Simulation summary

Q: What does LDA give for the (10-10) Cd<sub>3</sub>MgZn<sub>2</sub>O<sub>6</sub> surface (space group P31m) (slab thickness = 10.1 Å)?
A: The E<sub>vac</sub> − E<sub>VBM</sub> is 5.89 eV.

Task: estimate the LDA result for the (110) Ta<sub>2</sub>O<sub>5</sub> surface (space group Cmmm) (slab thickness = 11.1 Å).
Answer: E<sub>vac</sub> − E<sub>VBM</sub> 6.83 eV